We ran DD-PBE0 on HSE06 geometries on Mg on Ga's site next to a vacancy of P in zinc-blende GaP in F-43m (charge -1, spin 1/2, about Cs symmetry, nucleus: P with 4 Ga at 2.35 to 2.38 Å, 5.85 Å from the atom with the most spin, mean of 2 alike) (remark: the isotropic part lacks core polarization) and found that its isotropic ³¹P hyperfine coupling a is 97.6 MHz and its axial ³¹P hyperfine coupling b (A∥ = a + 2b) is 10.4 MHz.

We ran LAK on r2SCAN geometries on the O atom (of those within 4 Å) whose 1s level changes most at an O vacancy holding two H (charge 0) in amorphous ternary oxide containing gallium and zinc in a mole ratio of 1 to 5 (remark: such values missed their lab check; a learned potential made the glass; most sites include a lasting rearrangement of the glass) and found that its size of the quadrupole coupling C_Q of ¹⁷O (mean over 8 sites) is 3.62 MHz, its size of the quadrupole coupling C_Q of ¹⁷O (lowest of 8 sites) is 1.22 MHz, its size of the quadrupole coupling C_Q of ¹⁷O (highest of 8 sites) is 5.25 MHz, its scatter (1σ) of the size of the quadrupole coupling C_Q of ¹⁷O (over 8 sites) is 1.30 MHz, its size of the quadrupole coupling C_Q of ¹⁷O (mean over the 3 sites where it's bonded to 1 Ga and 2 Zn) is 4.39 MHz and its size of the quadrupole coupling C_Q of ¹⁷O (mean over the 3 sites where it's bonded to 3 Zn) is 4.12 MHz.

When Ni_i diffusion in orthorhombic titanium monosilicide (TiSi) in Pnma (a > c > b) is calculated with DFT-r2SCAN, the Bader charge of Ni (in the lowest state) is -1.02 e, the magnetic moment of Ni (in the lowest state) is 0 μB, the relaxation volume (in the lowest state) is 13.5 Å³, the shortest Ni-Ti distance (in the lowest state) is 2.26 Å and the shortest Ni-Si distance (in the lowest state) is 2.30 Å.

When an In atom (bonded to 6 O; 3.49 Å from the defect) at interstitial H (charge -1; as a hydroxyl; nearest metals Ga at 2.5 Å, In at 2.7 Å, In at 2.9 Å, In at 2.9 Å and In at 2.9 Å) in amorphous indium gallium zinc oxide with an atomic ratio of In:Ga:Zn = 10:1:1 is calculated with HSE06 on r2SCAN geometries (remark: such values missed their lab check, which had only other elements; a learned potential made the glass; metals trap two of the electrons, and in HSE06 such forms are almost never as stable as charge +1), the quadrupole coupling C_Q of ¹¹⁵In is 248 MHz.